First-principles data

Within r2SCAN+rVV10, LiBrO4·3H2O (P63mc) is found to have a 11 component of the elastic stiffness tensor in Voigt notation of 63.6 GPa, a 12 component of the elastic stiffness tensor in Voigt notation of 24.4 GPa, a 13 component of the elastic stiffness tensor in Voigt notation of 12.1 GPa, a 33 component of the elastic stiffness tensor in Voigt notation of 35.1 GPa and a 44 component of the elastic stiffness tensor in Voigt notation of 12.0 GPa.
ZrRhSn (#189) was studied in r²SCAN, where its 11 component of the elastic stiffness tensor in Voigt notation equals 243 GPa, its 12 component of the elastic stiffness tensor in Voigt notation equals 123 GPa, its 13 component of the elastic stiffness tensor in Voigt notation equals 126 GPa, its 33 component of the elastic stiffness tensor in Voigt notation equals 187 GPa and its 44 component of the elastic stiffness tensor in Voigt notation equals 77.8 GPa.
Within r²SCAN, BaSnV2O8 (#12) is found to have a 44 component of the elastic stiffness tensor in Voigt notation of 35.6 GPa, a 55 component of the elastic stiffness tensor in Voigt notation of 24.7 GPa, a 66 component of the elastic stiffness tensor in Voigt notation of 28.3 GPa, a 15 component of the elastic stiffness tensor in Voigt notation of -16.5 GPa, a 25 component of the elastic stiffness tensor in Voigt notation of -11.2 GPa and a 35 component of the elastic stiffness tensor in Voigt notation of -9.1 GPa.
VFe2Pt2 (#12) was studied in r²SCAN, where its 11 component of the elastic stiffness tensor in Voigt notation equals 300 GPa, its 12 component of the elastic stiffness tensor in Voigt notation equals 159 GPa, its 13 component of the elastic stiffness tensor in Voigt notation equals 128 GPa, its 22 component of the elastic stiffness tensor in Voigt notation equals 245 GPa, its 23 component of the elastic stiffness tensor in Voigt notation equals 169 GPa and its 33 component of the elastic stiffness tensor in Voigt notation equals 291 GPa.
Within r²SCAN, ZnGa3Al (#2) is found to have a 11 component of the elastic stiffness tensor in Voigt notation of 93.8 GPa, a 12 component of the elastic stiffness tensor in Voigt notation of 49.8 GPa, a 13 component of the elastic stiffness tensor in Voigt notation of 50.0 GPa, a 22 component of the elastic stiffness tensor in Voigt notation of 108 GPa, a 23 component of the elastic stiffness tensor in Voigt notation of 57.0 GPa and a 33 component of the elastic stiffness tensor in Voigt notation of 94.5 GPa.
K2Ca2(CO3)3 (#146) was studied in r²SCAN, where its 15 component of the elastic stiffness tensor in Voigt notation equals -0.7 GPa.
Ca3Zn3Ga (C2/m) was studied in r²SCAN, where its 46 component of the elastic stiffness tensor in Voigt notation equals 2.1 GPa.
Sr4Cu3Mn2O4S4 (Ibam) was studied in r²SCAN, where its 44 component of the elastic stiffness tensor in Voigt notation equals 56.7 GPa, its 55 component of the elastic stiffness tensor in Voigt notation equals 57.7 GPa and its 66 component of the elastic stiffness tensor in Voigt notation equals 62.4 GPa.
Within r2SCAN+rVV10, C8H11NO3S2 (P-1) is found to have a 45 component of the elastic stiffness tensor in Voigt notation of 0.4 GPa, a 46 component of the elastic stiffness tensor in Voigt notation of 0.5 GPa and a 56 component of the elastic stiffness tensor in Voigt notation of 1.0 GPa.
Ca4GaSn3 (#25) was studied in r²SCAN, where its 11 component of the elastic stiffness tensor in Voigt notation equals 88.9 GPa, its 12 component of the elastic stiffness tensor in Voigt notation equals 20.3 GPa, its 13 component of the elastic stiffness tensor in Voigt notation equals 24.1 GPa, its 22 component of the elastic stiffness tensor in Voigt notation equals 77.3 GPa, its 23 component of the elastic stiffness tensor in Voigt notation equals 20.1 GPa and its 33 component of the elastic stiffness tensor in Voigt notation equals 84.9 GPa.
Rh2In5 (#12) was studied in r²SCAN, where its 44 component of the elastic stiffness tensor in Voigt notation equals 62.6 GPa, its 55 component of the elastic stiffness tensor in Voigt notation equals 21.6 GPa, its 66 component of the elastic stiffness tensor in Voigt notation equals 45.9 GPa, its 15 component of the elastic stiffness tensor in Voigt notation equals -12.2 GPa, its 25 component of the elastic stiffness tensor in Voigt notation equals 2.7 GPa and its 35 component of the elastic stiffness tensor in Voigt notation equals 11.6 GPa.
CrSiF6·4H2O (#14) was studied in r2SCAN+U+rVV10, where its 44 component of the elastic stiffness tensor in Voigt notation equals 10.9 GPa, its 55 component of the elastic stiffness tensor in Voigt notation equals 27.1 GPa, its 66 component of the elastic stiffness tensor in Voigt notation equals 16.9 GPa, its 15 component of the elastic stiffness tensor in Voigt notation equals -12.8 GPa, its 25 component of the elastic stiffness tensor in Voigt notation equals -3.9 GPa and its 35 component of the elastic stiffness tensor in Voigt notation equals -11.8 GPa.